According to r²SCAN+rVV10//rev-vdW-DF2, the loss of one H atom from adsorbed CH3NCH2 to the Co/Si-terminated CoSi(100) surface, leaving CH3NCH* and H* (remark: not checked against measurements; the slab's lower magnetic state isn't used) has a surface reaction energy ΔE, each adsorbate in its own cell of 0.37 eV. At the transition-state theory on HSE06-D3(BJ)//r²SCAN+rVV10 with a ωB97M-V cluster correction level, the etch step (*Ge)3Ge(OH) + HF(g) → (*Ge)2GeF(OH) + *GeH (HF breaking the Ge-Ge back bond) on H-Ge(111) surface with each top Ge atom singly terminated (cell area 1.25 nm²) (remark: r2SCAN+rVV10 missed its lab check on barriers) shows a common logarithm of the rate coefficient in s⁻¹ for crossing the barrier from the adsorbed state at 25 °C of -25.1, a common logarithm of the rate coefficient in s⁻¹ for crossing the barrier from the adsorbed state at 250 °C of -8.9 and a common logarithm of the rate coefficient in s⁻¹ for crossing the barrier from the adsorbed state at 600 °C of -0.2. At the PBEsol on HSE06 geometries level, the H_i–Al_Hf pair in monoclinic hafnium oxide in P2_1/c (charge -1, spin 1/2, about C1 symmetry, nucleus: Hf with 7 O at 2.06 to 2.28 Å, 3.27 Å from the atom with the most spin) (remark: hardly checked against measurements for such a metal; this charge is never the stable one; the orbital term is left out, and may be large; the isotropic part lacks core polarization) shows a ¹⁷⁷Hf isotropic hyperfine parameter a_iso of -2.91 MHz and a dipolar ¹⁷⁷Hf hyperfine coupling constant T (A∥ = a_iso + 2T) of 2.83 MHz. At the ωB97X-D3(BJ) level, gaseous MgMe (name: methylmagnesium) shows a zero point energy (ZPE) of 0.919 eV, a lowest harmonic frequency of 505 cm-1 and a maximum harmonic vibrational wavenumber of 3118 cm-1. According to r2SCAN meta-GGA, a Zn atom (bonded to 4 O; 2.41 Å from the defect) at interstitial H (charge -1; as H on metal; nearest metals In at 2.0 Å, In at 2.0 Å, Zn at 2.4 Å, Zn at 2.9 Å and In at 3.1 Å) in amorphous InGaZnO4 of low density (5.53 g/cm³) (remark: such values missed their lab check; a learned potential made the glass; usually not the lowest form at this charge) has a QCC C_Q for Zn-67 of 22.7 MHz and a η_Q of 0.33. According to r2SCAN meta-GGA, Ag impurity at the bcc-Mo Σ13(431)[-111] STGB (on a Mo site at a distance of 2.3 Å from the grain boundary plane, 1 solute atom per 1.01 nm² of boundary) (remark: this method missed its lab check) has a segregation energy from substitutional solution in bulk molybdenum (negative when the solute is bound) of -0.39 eV. At the RPBE on r²SCAN geometries level, vacancy-mediated migration of Si in Ti2CN in I4_1/amd (atomically ordered alloy, impurity substituting for titanium and paired with a vacant titanium site) (remark: not checked against measurements; activation energies built on it missed their lab check) shows an E_m along [100] of 3.68 eV, an upper-bound activation energy for migration in three dimensions of 3.71 eV and an energy of the highest solute–vacancy exchange transition state above the lowest-energy solute–vacancy pair of 1.46 eV. According to PBEsol on r²SCAN geometries, rubidium interstitial in hydrogenated silicon nitride glass (SiN:H), 20 at.% hydrogen (charge state +1, averaged over cells) (remark: not checked against measurements; the glass is a bond-switching model; the guest binds to a flaw of the glass in some cells; a lower path may be missing) has a barrier to diffuse 10 Å from its lowest-energy site of 2.42 eV. At the ωB97M-V/SMD//B3LYP-D4 with no outer waters level, [Sr(C3H2O4)(H2O)6](aq) (square antiprismatic, singlet, ligand bound by 2 carboxyl O; ligand, in any protonation state: malonate) shows a Sr–ligand Wiberg bond order (carboxyl O donor) of 0.06 and a Wiberg bond index between strontium and the aqua ligand of 0.05. According to r2SCAN meta-GGA, InAs (F-43m) with Te replacing 1.56% of the As atoms (2.8×10²⁰ cm⁻³) (periodic doping with neutral atoms, cell held at the pristine r2SCAN+rVV10 size and shape) (remark: not checked against measurements) has a (E_F − E_CBM)_SOC − (E_F − E_CBM)_noSOC for the rigid-band pristine host with the same number of electrons of -0.001 eV. At the scalar-relativistic CCSD(T) level, an isolated pair of neutral Co and Ni atoms (lowest electronic state found, head-on collision, by centre-of-mass energy) (remark: not checked against measurements; less sure, as one determinant describes the pair poorly) shows a minimum interatomic separation R_min in a collision at 1 eV of 1.671 angstrom, a minimum interatomic separation R_min in a collision at 3 eV of 1.555 angstrom, a minimum interatomic separation R_min in a collision at 10 eV of 1.366 angstrom and a minimum interatomic separation R_min in a collision at 100 eV of 0.934 angstrom. At the scalar-relativistic r²SCAN level, the isolated neutral Sc–Fe diatomic system (spin treatment: unrestricted, state: lowest found) shows a mean-square total spin ⟨S²⟩ at a distance of 0.5 Å of 1.12, a mean-square total spin ⟨S²⟩ at a distance of 0.6 Å of 0.75, a mean-square total spin ⟨S²⟩ at a distance of 0.7 Å of 0.75, a mean-square total spin ⟨S²⟩ at a distance of 0.8 Å of 0.75, a mean-square total spin ⟨S²⟩ at a distance of 0.9 Å of 0.75 and a mean-square total spin ⟨S²⟩ at a distance of 1 Å of 0.75.